{"formula": "Ir on Ta's site in amorphous TaN", "case": "mean over sites", "xc": "PBEsol on r2SCAN geometries", "remark": "not checked against measurements; a learned potential made the glass; some hops don't start from their lowest state; some hops differ from the host atom's; only 2 sites gave a value; sites were chosen for an easy hop of the host's atom", "solute–vacancy binding energy for an adjacent Ta vacancy (positive = attraction) [eV]": -0.41, "ΔQ relative to Ta self-diffusion (ΔE_m − E_b, vacancy mechanism, E_b > 0 for attraction) [eV]": -0.53}
{"formula": "Na on Ta's site in amorphous Ru50Ta50", "case": "mean over sites", "xc": "PBEsol on r2SCAN geometries", "remark": "not checked against measurements; a learned potential made the glass; some hops differ from the host atom's; only 1 site gave a value; sites were chosen for an easy hop of the host's atom", "solute–vacancy binding energy for an adjacent Ta vacancy (positive = attraction) [eV]": 0.17}
{"formula": "In substituting for Ta in amorphous Ru50Ta50", "case": "mean of the per-site values", "xc": "RPBE on r2SCAN geometries", "remark": "not checked against measurements; a learned potential made the glass; only 2 sites gave a value; sites were chosen for an easy hop of the host's atom", "solute–vacancy binding energy for an adjacent Ta vacancy (positive = attraction) [eV]": 0.21, "vacancy-mediated migration barrier into an adjacent Ta vacancy [eV]": 0.30}
{"formula": "Cu on Ta's site in amorphous TaB2", "case": "mean over sites", "xc": "DFT (r2SCAN)", "remark": "not checked against measurements; a learned potential made the glass; some hops differ from the host atom's; sites were chosen for an easy hop of the host's atom", "solute–vacancy binding energy for an adjacent Ta vacancy (positive = attraction) [eV]": 0.02}
{"formula": "Mo on Ta's site in amorphous TaB2", "case": "mean over sites", "xc": "RPBE on r2SCAN geometries", "remark": "not checked against measurements; a learned potential made the glass; sites were chosen for an easy hop of the host's atom", "solute–vacancy binding energy for an adjacent Ta vacancy (positive = attraction) [eV]": -0.06, "vacancy-mediated migration barrier into an adjacent Ta vacancy [eV]": 1.54, "ΔQ relative to Ta self-diffusion (ΔE_m − E_b, vacancy mechanism, E_b > 0 for attraction) [eV]": -0.23}
{"formula": "W on Ta's site in amorphous Ta50Si20N30", "case": "mean over sites", "xc": "DFT (r2SCAN)", "remark": "not checked against measurements; a learned potential made the glass; sites were chosen for an easy hop of the host's atom", "solute–vacancy binding energy for an adjacent Ta vacancy (positive = attraction) [eV]": -0.17}
{"formula": "Na substituting for Ta in amorphous TaN", "case": "mean of the per-site values", "xc": "DFT (r2SCAN)", "remark": "not checked against measurements; a learned potential made the glass; only 1 site gave a value; sites were chosen for an easy hop of the host's atom", "solute–vacancy binding energy for an adjacent Ta vacancy (positive = attraction) [eV]": -0.15, "vacancy-mediated migration barrier into an adjacent Ta vacancy [eV]": 0.13, "ΔQ relative to Ta self-diffusion (ΔE_m − E_b, vacancy mechanism, E_b > 0 for attraction) [eV]": -0.93}
{"formula": "Mo on Ta's site in amorphous Ta36Si14N50", "case": "mean over sites", "xc": "DFT (r2SCAN)", "remark": "not checked against measurements; a learned potential made the glass; only 1 site gave a value; sites were chosen for an easy hop of the host's atom", "solute–vacancy binding energy for an adjacent Ta vacancy (positive = attraction) [eV]": -0.82}
{"formula": "Ru on Ta's site in amorphous Ta4N5", "case": "mean over sites", "xc": "PBEsol on r2SCAN geometries", "remark": "not checked against measurements; a learned potential made the glass; sites were chosen for an easy hop of the host's atom", "solute–vacancy binding energy for an adjacent Ta vacancy (positive = attraction) [eV]": -0.75, "vacancy-mediated migration barrier into an adjacent Ta vacancy [eV]": 1.03, "ΔQ relative to Ta self-diffusion (ΔE_m − E_b, vacancy mechanism, E_b > 0 for attraction) [eV]": 0.30}
{"formula": "Ir substituting for Ta in amorphous Ru37Ta37N26", "case": "mean of the per-site values", "xc": "RPBE on r2SCAN geometries", "remark": "not checked against measurements; a learned potential made the glass; some hops differ from the host atom's; only 2 sites gave a value; sites were chosen for an easy hop of the host's atom", "solute–vacancy binding energy for an adjacent Ta vacancy (positive = attraction) [eV]": -0.35, "ΔQ relative to Ta self-diffusion (ΔE_m − E_b, vacancy mechanism, E_b > 0 for attraction) [eV]": -0.47}
{"formula": "Si substituting for Ta in amorphous Ta50C25N25", "case": "mean of the per-site values", "xc": "RPBE on r2SCAN geometries", "remark": "not checked against measurements; a learned potential made the glass; some hops don't start from their lowest state; some hops differ from the host atom's; sites were chosen for an easy hop of the host's atom", "solute–vacancy binding energy for an adjacent Ta vacancy (positive = attraction) [eV]": 0.35, "ΔQ relative to Ta self-diffusion (ΔE_m − E_b, vacancy mechanism, E_b > 0 for attraction) [eV]": -1.41}
{"formula": "Ag substituting for Ta in amorphous Ta4N5", "case": "mean of the per-site values", "xc": "RPBE on r2SCAN geometries", "remark": "not checked against measurements; a learned potential made the glass; some hops differ from the host atom's; sites were chosen for an easy hop of the host's atom", "solute–vacancy binding energy for an adjacent Ta vacancy (positive = attraction) [eV]": -0.25}
{"formula": "Mo substituting for Ta in amorphous Ta75Si25", "case": "mean of the per-site values", "xc": "RPBE on r2SCAN geometries", "remark": "not checked against measurements; a learned potential made the glass; sites were chosen for an easy hop of the host's atom", "solute–vacancy binding energy for an adjacent Ta vacancy (positive = attraction) [eV]": -0.06, "vacancy-mediated migration barrier into an adjacent Ta vacancy [eV]": 0.77, "ΔQ relative to Ta self-diffusion (ΔE_m − E_b, vacancy mechanism, E_b > 0 for attraction) [eV]": 0.38}
{"formula": "Al on Ta's site in amorphous Ru50Ta50", "case": "mean over sites", "xc": "RPBE on r2SCAN geometries", "remark": "not checked against measurements; a learned potential made the glass; only 1 site gave a value; sites were chosen for an easy hop of the host's atom", "solute–vacancy binding energy for an adjacent Ta vacancy (positive = attraction) [eV]": 0.06}
{"formula": "Sn on Ta's site in amorphous Ru37Ta37N26", "case": "mean over sites", "xc": "DFT (r2SCAN)", "remark": "not checked against measurements; a learned potential made the glass; some hops differ from the host atom's; only 1 site gave a value; sites were chosen for an easy hop of the host's atom", "solute–vacancy binding energy for an adjacent Ta vacancy (positive = attraction) [eV]": 0.21, "ΔQ relative to Ta self-diffusion (ΔE_m − E_b, vacancy mechanism, E_b > 0 for attraction) [eV]": -0.80}
{"formula": "Ir on Ta's site in amorphous Ta50Si20N30", "case": "mean over sites", "xc": "RPBE on r2SCAN geometries", "remark": "not checked against measurements; a learned potential made the glass; sites were chosen for an easy hop of the host's atom", "solute–vacancy binding energy for an adjacent Ta vacancy (positive = attraction) [eV]": 0.10, "vacancy-mediated migration barrier into an adjacent Ta vacancy [eV]": 1.02, "ΔQ relative to Ta self-diffusion (ΔE_m − E_b, vacancy mechanism, E_b > 0 for attraction) [eV]": -0.69}
{"formula": "Sn on Ta's site in amorphous Ta36Si14N50", "case": "mean over sites", "xc": "PBEsol on r2SCAN geometries", "remark": "not checked against measurements; a learned potential made the glass; some hops don't start from their lowest state; the glass settled further at some sites; only 1 site gave a value; sites were chosen for an easy hop of the host's atom", "solute–vacancy binding energy for an adjacent Ta vacancy (positive = attraction) [eV]": 1.02}
{"formula": "Si substituting for Ta in amorphous Ta36Si14N50", "case": "mean of the per-site values", "xc": "PBEsol on r2SCAN geometries", "remark": "not checked against measurements; a learned potential made the glass; only 1 site gave a value; sites were chosen for an easy hop of the host's atom", "solute–vacancy binding energy for an adjacent Ta vacancy (positive = attraction) [eV]": -0.06, "vacancy-mediated migration barrier into an adjacent Ta vacancy [eV]": 0.94, "ΔQ relative to Ta self-diffusion (ΔE_m − E_b, vacancy mechanism, E_b > 0 for attraction) [eV]": 0.01}
{"formula": "Ir substituting for Ta in amorphous Ta4N5", "case": "mean of the per-site values", "xc": "RPBE on r2SCAN geometries", "remark": "not checked against measurements; a learned potential made the glass; some hops differ from the host atom's; sites were chosen for an easy hop of the host's atom", "solute–vacancy binding energy for an adjacent Ta vacancy (positive = attraction) [eV]": -0.82, "ΔQ relative to Ta self-diffusion (ΔE_m − E_b, vacancy mechanism, E_b > 0 for attraction) [eV]": 0.64}